Simulation summary

Formula; Space group; Theory; Remark; Enthalpy of formation [eV/atom]
orthorhombic Zr₂VN₃; Immm; AM05; doubtful: it includes the strain energy of another functional's geometry; -1.5